First-principles data

compound; symmetry; theory; remark; result; lab value
Mn2FeGe (manganese iron germanide); #216; DFT-PBEsol; doubtful; "ρ 8.860 g/cm^3; mean nearest-neighbor separation 2.439 angstrom; unit-cell parameter a 5.633 angstrom; avg. NN distance at the Ge site (8 neighbors) 2.439 angstrom"; -
La2AlIn3Te6 (lanthanum aluminum indium telluride); #8; DFT-PBEsol; -; "ρ 5.985 g/cm^3; mean nearest-neighbor separation 2.975 angstrom; unit-cell parameter a 7.808 angstrom; unit-cell edge length b 13.51 angstrom; lattice constant c 7.909 angstrom; lattice angle β of the conventional cell 109.7 °"; -
NbS2 (niobium sulfide); #194; r²SCAN+D3(BJ); -; "ρ 4.549 g/cm^3; mean nearest-neighbor separation 2.472 angstrom; unit-cell parameter a 3.352 angstrom; lattice constant c 23.57 angstrom; avg. NN distance at the S site (3 neighbors) 2.472 angstrom"; NbS2 (phase not stated): density = 4.4 g/cm³
SrPtZn2Si (strontium platinum zinc silicide); #107; DFT-r2SCAN; -; "ρ 7.614 g/cm^3; mean nearest-neighbor separation 2.612 angstrom; unit-cell parameter a 4.307 angstrom; lattice constant c 10.38 angstrom; avg. NN distance at the Zn site (8 neighbors) 2.811 angstrom"; -